Computed values

Compound; Space group; Case; Method; Result
trigonal ordered Cd0.5Zn0.5O; P3m1; 20 GPa; PET-OMat-S+D3(BJ) (machine-learned potential); lowest Γ-point phonon frequency excluding acoustic modes (imaginary reported as negative) -39.71 1/cm
rhombohedral MoSeTe; R3m; ε_biax = +2.4% in the (0001) plane, all other strains zero; r2SCAN meta-GGA; theoretical direct gap Eg,dir 1.253 eV
monoclinic MoTiS4; P2/m; -; DFT-LDA; cell volume per atom 17.3 A^3/atom
Sn4Ge7Si; P3m1; +1.6% biaxial strain in the (0001) plane; DFT-LDA; "D(E) averaged from about 0.4 eV below to about 0.4 eV above EF 0.141 states/eV per atom; average in-plane stress (σxx + σyy)/2 (tensile > 0) 2.025 GPa"
orthorhombic SnZrPb2O6; Amm2; 6 GPa; r2SCAN meta-GGA; "unit cell dimension a 8.114 Å; length of lattice vector b 5.795 Å; c lattice constant 5.836 Å; theoretical density 8.717 g/cm^3; mean nearest-neighbour (NN) spacing 2.092 Å; distance from oxygen to the closest atom in its first coordination shell 2.001 Å"
MoTiB2; I41md; -; DFT-LDA; D(E) averaged from about 0.2 eV below to about 0.2 eV above EF 0.245 states/eV per atom
monoclinic Mo2WGeSi5; Cm; uniaxial strain ∥ [010]: -3.6%, transverse dimensions constant; r2SCAN meta-GGA; "mean nearest-neighbour (NN) spacing 2.553 Å; distance from germanium to the closest atom in its first coordination shell 2.579 Å; longest Ge–X distance (X = first-shell neighbor) 2.660 Å"
rhombohedral As2Te2S; R3m; -; r2SCAN+rVV10; formation energy per atom 0.01 eV/atom